Calculated properties

Task: estimate the HSE06 hybrid DFT result for a (010)-oriented surface of orthorhombic Au₅Cu [Amm2] (5.7 Å slab).
Answer: calculated bandgap 0.00 eV

Q: What does GW (G0W0 from HSE06) give for S substituting for O in CaB2SiO6 [R-3] (16.7% S)?
A: The calculated width of the largest electronic gap close to E_F is 6.763 eV and the calculated highest occupied to lowest unoccupied eigenvalue gap is 6.763 eV.

Task: estimate the DFT (PBEsol) result for a (110)-oriented surface of tetragonal Sr₂MgZn [P4/mmm] (13.7 Å slab).
Answer: vacuum work function 2.78 eV

Task: estimate the DFT (PBEsol) result for a (110)-oriented surface of tetragonal Ca₅Pd₄Ag [P4/mmm] (5.0 Å slab).
Answer: surface energy γ 0.71 J/m2

Q: What does HSE06+D3(BJ) give for monoclinic Hf₂Zr₂SnS₁₀ [C2/m] (remark: doubtful: it includes the strain energy of another functional's geometry)?
A: The formation energy per atom is -1.59 eV/atom.

Task: estimate the HSE06+D3(BJ) result for a Bi_Sn center (next to 1 S and 5 Se) in monoclinic VSnS₂Se₂ [Pm] (with 12.5% bismuth) (remark: doubtful: the cells may differ in a second way, such as a distortion that only some of them made, so their differences needn't come from the stated change).
Answer: M_tot per cell 6.801 μB and maximum spin magnetic moment on a single atom 1.545 μB

Q: What does r2SCAN meta-GGA give for an atomically thin sheet of CoO₂?
A: The vacuum work function is 8.00 eV.

Q: What does r²SCAN+rVV10+SOC give for orthorhombic CuSbSnS₄ [Imma]?
A: The electronic density of states near the Fermi level (within about 0.4 eV) is 0.217 states/eV per atom.

Q: What does r2SCAN meta-GGA give for a (110)-oriented surface of tetragonal Mo₅Ir₄Rh [P4/mmm] (3.9 Å slab)?
A: The surface energy γ is 3.09 J/m2.

Task: estimate the B3LYP result for orthorhombic CsRbAu₂O₂ [Immm].
Answer: Debye temperature derived from elastic moduli 131.5 K

Q: What does r2SCAN meta-GGA give for a (010)-oriented surface of monoclinic K₂HgSeTe [P2₁/m] (9.1 Å slab)?
A: The surface energy γ is 0.27 J/m2.

Q: What does r2SCAN meta-GGA give for a (100)-oriented surface of tetragonal MgZr₂Sn [I4/mmm] (8.6 Å slab)?
A: The calculated bandgap is 0.00 eV.

Q: What does DFT-LDA give for a (110)-oriented surface of chalcopyrite AgInSe₂ [I-42d] (4.3 Å slab)?
A: The ionisation energy is 6.10 eV.

Task: estimate the BEEF-vdW result for a (110)-oriented surface of tetragonal Ca₃CuN₂O [P4/mmm] (12.3 Å slab).
Answer: electronic density of states near the Fermi level (within about 0.2 eV) 0.608 states/eV per atom

Q: What does r2SCAN meta-GGA give for the (010) surface of YWO4 [Cmmm] (3.4 Å film) (remark: doubtful)?
A: The vacuum work function is 3.31 eV.

Task: estimate the HSE06 hybrid DFT result for a neutral Al_Ti center in tetragonal HfTiAl₂ [P4/mmm] (32 atoms per supercell).
Answer: electronic density of states near the Fermi level (within about 0.4 eV) 0.501 states/eV per atom